monoclinic Bi2Ni2CoS2 [C2/m, no. 12] was studied in r2SCAN, where its density of states at the Fermi level equals 0.29 per eV per atom.